Calculated properties

With PBEsol on HSE06 geometries, we obtain for Rh on Zr's site in monoclinic ZrO2 in P21/c (charge 0, spin 1/2, about C1 symmetry, nucleus: Zr with 7 O at 2.07 to 2.27 Å, 3.61 Å from the atom with the most spin) a Voronoi spin population of the atom of 0.003 electrons.

With PBEsol on HSE06 geometries, we obtain for Si on Al's site next to Zr on Al's site in alpha-Al2O3 in R-3c (charge +1, spin 1/2, about C1 symmetry, nucleus: Al with 6 O at 1.84 to 1.98 Å, 3.57 Å from the atom with the most spin) (remark: this charge is never the stable one) a Voronoi spin population of the atom of 0.003 electrons.

With DD-PBE0 on HSE06 geometries, we obtain for La on Hf's site next to interstitial H in HfO2 in Pca21 (charge -1, spin 1/2, about C1 symmetry, nucleus: Hf with 7 O at 2.02 to 2.26 Å, 4.28 Å from the atom with the most spin) (remark: this charge is never the stable one; the electron may be partly the host's own) a Voronoi spin population of the atom of 0.007 electrons.

Calculations on Ru_Ti in tetragonal strontium titanate (charge 0, spin 1, about C1 symmetry, nucleus: Sr with 12 O at 2.65 to 2.87 Å, 3.39 Å from the atom with the most spin) with PBEsol on HSE06 geometries (remark: some of the distortion may be the host's own) yield a Voronoi spin population of the atom of 0.003 electrons.

With r2SCAN on HSE06 geometries, we obtain for the (Ag_Si–H_i) defect complex in silicon-I (charge 0, spin 1, about C3v symmetry, nucleus: Si with 4 Si at 2.34 to 2.36 Å, 5.81 Å from the atom with the most spin, mean of 3 alike) (remark: not fully relaxed) a Voronoi spin population of the atom of 0.011 electrons.

With PBEsol on HSE06 geometries, we obtain for the (Ga_Hf–Ti_Hf) defect complex in HZO in Pc, No. 7 (polar orthorhombic phase, Hf and Zr in alternate (001) planes, charge 0, spin 1/2, about C1 symmetry, nucleus: Zr with 7 O at 2.03 to 2.29 Å, 3.53 Å from the atom with the most spin) (remark: a lower, rearranged state exists) a Voronoi spin population of the atom of -0.002 electrons.

Calculations on Al_Y in cubic yttrium oxide (charge +1, spin 1/2, on the Y site with 6 O at a mean 2.28 Å, about C1 symmetry, nucleus: Y with 6 O at 2.23 to 2.40 Å, 2.34 Å from the atom with the most spin) with DD-PBE0 on HSE06 geometries yield a Voronoi spin population of the atom of -0.007 electrons.

Calculations on C on Si's site next to Cl on C's site in 4H-SiC in P63mc (4H polytype, charge +2, spin 1/2, on the hexagonal site of Si and the quasi-cubic site of C, about Cs symmetry, nucleus: Si with 4 C at 1.88 to 1.94 Å, 3.06 Å from the atom with the most spin, mean of 2 alike) with DD-PBE0 on HSE06 geometries yield a Voronoi spin population of the atom of 0.019 electrons.

With DD-PBE0 on HSE06 geometries, we obtain for the (P_Si–P_Si) defect complex in disilicon dinitride oxide in Cmc2_1, No. 36 (charge +1, spin 1/2, about C1 symmetry, nucleus: Si with 1 O at 1.61 Å and 3 N at 1.71 to 1.75 Å, 3.01 Å from the atom with the most spin) (remark: this charge is never the stable one) a Voronoi spin population of the atom of 0.009 electrons.

Calculations on Mn_Hf in hafnon (hafnium silicate) (charge +1, spin 2, about Cs symmetry, nucleus: Mn with 6 O at 1.89 to 2.10 Å, part of the defect and with the most spin) with DD-PBE0 on HSE06 geometries (remark: the ground state is unsure) yield a Voronoi spin population of the atom of 3.129 electrons.

Calculations on Zr_Ga in zinc-blende gallium phosphide in F-43m, No. 216 (charge -1, spin 1, about Td symmetry, nucleus: Ga with 4 P at 2.36 Å, 6.69 Å from the atom with the most spin, mean of 12 alike) with DD-PBE0 on HSE06 geometries (remark: a mean over unlike nuclei or directions) yield a Voronoi spin population of the atom of 0.002 electrons.

With PBEsol on HSE06 geometries, we obtain for Co on B's site in BN in F-43m (charge 0, spin 1, about Cs symmetry, nucleus: Co with 4 N at 1.77 to 1.79 Å, part of the defect and with the most spin) a Voronoi spin population of the atom of 1.363 electrons.

With HSE06 hybrid DFT, we obtain for Mn on Ga's site next to interstitial F in wurtzite GaN in P63mc (charge -1, spin 2, about Cs symmetry, nucleus: F with 1 Mn at 1.82 Å and 2 Ga at 2.04 Å, part of the defect, 1.82 Å from the atom with the most spin) a Voronoi spin population of the atom of 0.008 electrons and an atomic p spin population ρp (PAW sphere) of -0.013 electrons.

Calculations on Cr on Si's site in zinc-blende SiGe in F-43m (an ordered alloy, charge -1, spin 3/2, about C3v symmetry, nucleus: Si with 4 Ge at 2.37 to 2.40 Å, 4.07 Å from the atom with the most spin, mean of 3 alike) with r2SCAN on HSE06 geometries (remark: may be spin-contaminated) yield a Voronoi spin population of the atom of 0.021 electrons.

With r2SCAN on HSE06 geometries, we obtain for Ag on C's site in C in Fd-3m (charge -2, spin 1/2, about Cs symmetry, nucleus: Ag with 12 C at 1.90 to 2.59 Å, part of the defect, 1.91 Å from the atom with the most spin) a Voronoi spin population of the atom of 0.215 electrons.

Calculations on the (C_N–Ca_Al) defect complex in wurtzite aluminum nitride in P6_3mc, No. 186 (charge -1, spin 1/2, about C3v symmetry, nucleus: Al with 4 N at 1.87 to 1.89 Å, 4.16 Å from the atom with the most spin, mean of 6 alike) with r2SCAN on HSE06 geometries yield a Voronoi spin population of the atom of 0.003 electrons.

Calculations on the (Ga_Ge–V_Ge) defect complex in diamond-cubic germanium in Fd-3m, No. 227 (at the measured lattice, charge -2, spin 1/2, about Cs symmetry, nucleus: Ge with 4 Ge at 2.45 Å, 4.29 Å from the atom with the most spin, mean of 2 alike) with HSE06 hybrid DFT (remark: probably depends on the cell's size; sensitive to the k-mesh) yield a Voronoi spin population of the atom of 0.018 electrons, a Ns↑ − Ns↓ in the atom's PAW sphere of 0.001 electrons and an atomic p spin population ρp (PAW sphere) of 0.010 electrons.

With HSE06 hybrid DFT, we obtain for Y_Zr in zircon-type ZrSiO4 (charge 0, spin 1/2, about C1 symmetry, nucleus: Si with 4 O at 1.61 to 1.66 Å, 2.93 Å from the atom with the most spin) (remark: the defect's images may have set the spin's place) a Voronoi spin population of the atom of -0.004 electrons, a Ns↑ − Ns↓ in the atom's PAW sphere of -0.002 electrons and an atomic p spin population ρp (PAW sphere) of -0.003 electrons.

With PBEsol on HSE06 geometries, we obtain for Ir_Si in α-quartz silica (charge -2, spin 1/2, about C1 symmetry, nucleus: Ir with 4 O at 1.98 to 2.05 Å, part of the defect and with the most spin) a Voronoi spin population of the atom of 0.741 electrons.

With r2SCAN on HSE06 geometries, we obtain for the (Y_La–Y_La) defect complex in A-lanthanum oxide (charge -1, spin 1/2, about C1 symmetry, nucleus: Y with 7 O at 2.23 to 2.78 Å, part of the defect, 7.2 Å from the atom with the most spin) (remark: the defect's images may have set the spin's place) a Voronoi spin population of the atom of 0.002 electrons.